Computed values

Task: estimate the MACE-MPA-0 (machine-learned potential) result for TaCr5N6 (P-6m2) (-3% biaxial strain in the (0001) plane).
Answer: volume per atom 8.3 Å³/atom

Task: estimate the MACE-MPA-0 (machine-learned potential) result for PdPtGeSi (#6) (under uniaxial strain of -3.6% in the [001] direction).
Answer: volume per atom 15.7 Å³/atom